Zn₆SSe₅ (P3m1, trigonal) / r²SCAN+D3(BJ) / electron effective mass 0.15 m₀
AsNO (P4̄, tetragonal), with the lattice vectors of PNO / sX-LDA / calculated direct band gap 3.658 eV